HfAl₃ (I4/mmm, #139), single additional Cl atom, having taken the site of one Al, which it pushed off, D022 structure by r²SCAN (remark: not checked against measurements; may not be converged with the cell's size) -> formation energy relative to the most stable Cl site in the extreme Al-rich limit, where a native defect has zero formation energy 0.91 eV, formation energy relative to the most stable Cl site in the extreme Hf-rich limit, where a native defect has zero formation energy 1.25 eV, formation energy above that of the most favorable Cl site, for chemical potentials at the middle of their allowed range 0.84 eV
zinc telluride (ZnTe), Te vacancy, charge +2 by HSE06 (remark: a lower structure may have been missed; this charge state may not be the stable one) -> vacancy–Zn distance (4 nearest Zn atoms) 3.29 Å
reaction ZrF₄(g) + Si₂Cl₆(g) → Zr(SiCl₃)F₃(g) + SiCl₃F(g) by ωB97M-V on a saddle from the learned potential OrbMol-v2 (remark: not checked against measurements; DFT didn't confirm this saddle) -> singlet transition-state energy without ZPE relative to the free reactants 144.2 kJ/mol
AlGaSb₂ (P4̄m2, #115), substitutional N impurity at the Sb site (N_Sb), an ordered alloy by r²SCAN+rVV10 -> Q_Bader(N), q = 0 -2.01 e, Q_Bader(N), q = -1 -2.03 e, Q_Bader(N), q = -2 -2.11 e